DFT results

* an isolated pair of neutral Na and Os atoms, lowest electronic state found, the interaction energy over the bare nuclei's repulsion: scalar-relativistic r²SCAN (remark: not checked against measurements; lacks spin-orbit coupling, which matters here) screening function (0.9 Å apart) 0.0113, screening function (1 Å apart) 0.00804, screening function (1.1 Å apart) 0.00566, screening function (1.2 Å apart) 0.00398, screening function (1.3 Å apart) 0.00277, screening function (1.4 Å apart) 0.00193
* bare amorphous InGaZnO4, Hf atom (bonded to 3 N and 5 C, and to O of the surface) of intact adsorbed HfCp(NMe2)3, coverage 0.86 per nm²: r²SCAN+rVV10 (remark: one small patch, and a learned potential made the glass) shortest bond length Hf-N 2.08 Å, longest bond length Hf-N 2.35 Å, shortest bond length Hf-C 2.49 Å, longest bond length Hf-C 2.54 Å, bond length Hf-O (to the surface) 2.09 Å, height above the adsorbate-free surface's top heavy atom 1.2 Å